Compound  Space group  Method  Remark  Formation energy [eV/atom]
Y4GaSi3  No. 8  PBEsol  doubtful: it relaxed to a cell whose proportions differ from the given one's by over 8%  -0.89
Sn2S3Se  Pm  optB88-vdW  doubtful: it includes the strain energy of another functional's geometry  -0.47